[r2SCAN ΔSCF on r2SCAN+rVV10 geometries] hydroxylated α-cristobalite SiO₂(101) (single silanols, 4.9 OH/nm²), C atom (in CH5O3Si; bonded to 3 H and Si) of the adsorbed product of the step O-SiH2Me* + O3 → O-SiHMe(OOOH)* (earlier: SiH3Me binds at O-H and loses H as H2), coverage 0.61 × 10¹⁴ cm⁻² (remark: its lab check passed, but had no case like this; the product may have lower forms): C 1s BE (vs. E_vac of the adsorbate-free surface, one-point calibration to experiment) = 289.89 eV
[PBEsol ΔSCF on r2SCAN+rVV10 geometries] hydroxylated monoclinic HfO2(-111), with 2.3 terminal OH and 2.3 bridging OH per nm², C atom (in C2CoNO3; bonded to O and Co; one of 2 alike) of the adsorbed product of the step Co(CO)3(NO) → Co(CO)2(NO)* + CO, coverage 0.76 per nm² (remark: its lab check passed, but had no case like this; the product may have lower forms; less sure, as electrons probably drifted into a level that the hole pulls down): C 1s BE (vs. E_vac of the adsorbate-free surface, one-point calibration to experiment) = 292.00 eV